DFT results

[r²SCAN] oxygen vacancy with incorporated nitrogen near the interface of amorphous SiO₂ on amorphous InGaZnO₄, model 2, in the amorphous SiO₂, 5.7 Å away from interface 1 (remark: one site in one model; not checked against measurements): binding energy of N relative to a free N atom (positive if bound), charge state +1 before and after binding = 3.83 eV, binding energy of N relative to a free N atom (positive if bound), charge state 0 before and after binding = 4.70 eV, E_bind of N (isolated-atom reference, positive = stable against loss of the atom), EF at the amorphous InGaZnO₄ VBM = 3.14 eV, N binding energy with EF at midgap of a-InGaZnO₄ (free-atom reference, positive = bound) = 4.65 eV, energy gain on capture of a free N atom (positive if bound), Fermi level at the a-InGaZnO₄ conduction band minimum = 4.70 eV